{"formula": "CaCuZn3", "sg": "Cmcm", "xc": "r²SCAN", "Bader partial charge averaged over Ca sites [e]": 1.41, "Bader partial charge averaged over Cu sites [e]": -0.64, "Bader partial charge averaged over Zn sites [e]": -0.25}
{"formula": "Mg₁₁Pt₈Y₁₇", "sg": "Pmmm", "xc": "r²SCAN", "density of states at the Fermi level [per eV per atom]": 0.73}
{"formula": "Ba₅Nb₂O₁₁", "sg": "C2/c", "xc": "HSE06", "theoretical E_g^dir [eV]": 4.23, "theoretical fundamental gap including spin–orbit effects [eV]": 4.22}
{"formula": "BaGe₂IrSn", "sg": "I4mm", "xc": "r²SCAN", "electric field gradient (EFG) V_zz at barium nuclei [×10²¹ V/m²]": 1.34, "η_Q(Ba)": 0.00, "Ba quadrupolar coupling magnitude [MHz]": 7.63, "highest nuclear quadrupole resonance frequency of barium [MHz]": 3.82, "electric field gradient (EFG) V_zz at tin nuclei [×10²¹ V/m²]": -14.8, "η_Q(Sn)": 0.00}
{"formula": "CCoLa₂Pt", "sg": "P4/mmm", "xc": "r²SCAN", "worst-axis resistivity scaling figure of merit ρ_0 × λ [×10⁻¹⁶ Ω m²]": 21.5}
{"formula": "AlCCr₃", "sg": "Pm3̄m", "xc": "r²SCAN", "400–700 nm absorption cross section per volume of a sphere in water in the small-particle limit [μm²/μm³]": 12, "700–1350 nm absorption cross section per volume of a sphere in water in the small-particle limit [μm²/μm³]": 3.1}
{"formula": "Al₂NiPd", "sg": "P4/mmm", "xc": "r²SCAN", "ω_p [eV]": 7.41, "v_F,rms [×10⁵ m/s]": 8.79, "ρλ [×10⁻¹⁶ Ω m²]": 8.03, "lowest Drude plasma frequency [eV]": 7.37, "ħω_p (max) [eV]": 7.43, "electrical resistivity times electron mean free path (ρ·λ) for transport along the best axis [×10⁻¹⁶ Ω m²]": 7.86}
{"formula": "Hf4RuCu", "sg": "P4/mmm", "xc": "r²SCAN", "400–700 nm absorption cross section per volume of a sphere in water in the small-particle limit [μm²/μm³]": 13, "700–1350 nm absorption cross section per volume of a sphere in water in the small-particle limit [μm²/μm³]": 5.2}
{"formula": "CrSbSe₂", "sg": "R3̄m", "xc": "r²SCAN", "net magnetic moment μ [μB/atom]": 0.00}
{"formula": "Cu2Cr3NbS8", "sg": "Pmna", "xc": "r²SCAN", "formation energy per atom [eV atom⁻¹]": -0.95}
{"formula": "Ir₄MgSn₆", "sg": "I4̄2m", "xc": "r²SCAN", "DOS at the Fermi level (SOC included) [per eV per atom]": 0.17}
{"formula": "C₁₂H₁₂N₂S₂", "sg": "P2₁/c", "xc": "r²SCAN with spin–orbit coupling", "spin-orbit-induced spin splitting in the valence band [meV]": 0.00, "valence-band spin-splitting strength α_v [eV Å]": 0.00, "conduction band spin-splitting energy [meV]": 0.00, "CB spin-splitting coefficient α [eV Å]": 0.00}
{"formula": "AsS₂Sc₃", "sg": "P3̄m1", "xc": "r²SCAN", "density of states at the Fermi level [per eV per atom]": 0.45}
{"formula": "CaCl₆NaNp", "sg": "P3̄1c", "xc": "r²SCAN+U", "theoretical VBM–CBM gap [eV]": 2.91}
{"formula": "ordered SrTe₀.₅Se₂.₅", "sg": "P2₁2₁2", "xc": "r²SCAN+rVV10 shifted to the HSE06 gap", "theoretical onset–gap separation (E_onset − E_gap) [eV]": 0.44, "photon energy hν at the 10 per micron onset of direct absorption [eV]": 1.41, "α at 589 nm (direct transitions only) [per μm]": 35, "photovoltaic efficiency limit of a 0.5 μm film from direct optical transitions [%]": 5.3}
{"formula": "Th₂Zn", "sg": "I4/mcm", "xc": "r²SCAN", "remark": "metallic, and in good metals electrons carry most of the heat", "bulk-to-shear modulus ratio": 2.23, "longitudinal speed of sound [km/s]": 3.20, "shear-wave speed c_s [km/s]": 1.70, "average acoustic velocity [km/s]": 1.90, "T_D [K]": 188, "glass limit of κ_lat [W/(m·K)]": 0.41}
{"formula": "AgHf₃Rh₄", "sg": "R3̄m", "xc": "r²SCAN", "unscreened Drude plasma energy [eV]": 4.15, "minimum Drude plasma frequency over polarization directions [eV]": 3.81, "energy of the lowest plasmon mode [eV]": 12.32, "α_s (opaque sample) [%]": 48, "visible transmittance T_vis at a film thickness of 10 nm [%]": 33, "spectral width of the indefinite-permittivity range [eV]": 0.00}
{"formula": "CoNiP₂Sc", "sg": "I4̄m2", "xc": "r²SCAN", "400–700 nm absorption cross section per volume of a sphere in water in the small-particle limit [μm²/μm³]": 16, "700–1350 nm absorption cross section per volume of a sphere in water in the small-particle limit [μm²/μm³]": 4.4}
{"formula": "Sr2ScO4", "sg": "I4/mmm", "xc": "r²SCAN", "density [g cm⁻³]": 4.49}
{"formula": "Br₃InMg", "sg": "Pnma", "xc": "r²SCAN+rVV10", "bulk modulus K [GPa]": 21}
{"formula": "Ti3O5", "sg": "P2/c", "xc": "r²SCAN+U", "slope of E_g versus pressure [meV/GPa]": -10.5, "theoretical derivative of the band gap with respect to ln V [eV]": 2.03, "theoretical V(∂E_g^dir/∂V) [eV]": 1.92, "slope of ln(magnetic moment) vs. ln(volume)": 0.64, "bulk modulus (K) [GPa]": 193}
{"formula": "Ga₃Hf₃IrRh₂", "sg": "P6̄2m", "xc": "r²SCAN", "density of states at the Fermi level [per eV per atom]": 0.40}
{"formula": "CrRh₃Ti₄", "sg": "P4/mmm", "xc": "r²SCAN", "magnetic polarization J [T]": 0.046, "Fermi-level spin polarization [%]": -19}
{"formula": "O₆Pb₂SbTm", "sg": "C2/c", "xc": "r²SCAN shifted to the HSE06 gap", "remark": "4f levels left out", "photon energy hν at the 1 per micron onset of direct absorption [eV]": 3.97, "theoretical onset–gap separation (E_onset − E_gap) [eV]": 0.04, "photon energy hν at the 10 per micron onset of direct absorption [eV]": 4.56, "α at 589 nm (direct transitions only) [per μm]": 0.00, "photovoltaic efficiency limit of a 0.5 μm film from direct optical transitions [%]": 0.0}